{"compound": "Ba2SnBi2", "space_group": "Immm, no. 71", "system": "(001) slab, 15.3 Å film", "method": "HISS", "theoretical electronic band gap [eV]": 0.0}